Calculated properties

r2SCAN with HSE06 band edges gives a substitutional Br impurity at the S site in pyrite-type ruthenium disulphide (Pa-3) (remark: further charges may be stable) a number of unpaired electrons (q = +1) of 0.00 and a number of unpaired electrons (q = 0) of 1.